First-principles data

rock-salt TaC (Fm-3m), -0.8% biaxial strain in the (001) plane by WC => density of states within about 0.2 eV of the Fermi level 0.319 states/eV per atom, mean Fermi velocity 9.468 10⁵ m/s
zirconium tin carbide MAX phase (#194) by r²SCAN => density of states within about 0.2 eV of the Fermi level 0.379 states/eV per atom